Computed values

Q: What does optB88-vdW//rev-vdW-DF2 give for the reaction CH2CO* → CH2* + CO* on Si-terminated CoSi2(111) (remark: the same calculation in rev-vdW-DF2 missed its lab check)?
A: The reaction barrier measured from the adsorbed reactant is 1.06 eV and the transition-state energy referenced to the vapour-phase reactant is -0.58 eV.

Q: What does PBEsol give for orthorhombic Pca2_1 Hf0.5Zr0.5O2 with Gd and Ge on 12.5% and 6.25% of the cation sites and compensating V_O on 3.12% of the O sites (fully relaxed, one Hf13Zr13Gd4Ge2O62 special quasirandom structure (SQS), single-domain, x_1 along the long axis and x_3 along P, with P referenced to fluorite) (remark: not checked against measurements)?
A: The C44 is 60 GPa, the C55 is 50 GPa and the C66 is 85 GPa.

Q: What does r2SCAN+rVV10 give for a Cl atom (in Cl3Hf; bonded to Hf) of the adsorbed product of the step HfCl4 → HfCl3* + Cl* on clean rutile TiO2(110) (adsorbed at a surface density of 0.87 × 10¹⁴ per cm²) (remark: the product may have lower forms)?
A: The bond length d(Cl-Hf) is 2.32 Å and the height above the topmost non-hydrogen atom of the adsorbate-free surface is 3.2 Å.

Task: estimate the r2SCAN+rVV10 with PBEsol's Born charges and ε∞ result for Ruddlesden-Popper Sr2ZrO4 ((001) film at 0% biaxial strain, space group P42/ncm, the ideal Ruddlesden-Popper cell's axes a ≤ b, single domain at 0 K and fixed strain) (remark: not checked against measurements).
Answer: mean static dielectric constant ε0 21.7, out-of-plane ε(0) 14.7, static dielectric constant along a 25.1, static dielectric constant along b 25.1 and static dielectric tensor component εcc 14.7